Compound  Space group  Method  Remark  ΔE_mix vs. Imm2 GaAl2NAs2 and Imm2 GaAl2PAs2 [meV atom⁻¹]
Ga2Al4PNAs4  Cm, no. 8  MS-PBEl  doubtful: it includes the strain energy of another functional's geometry  24.15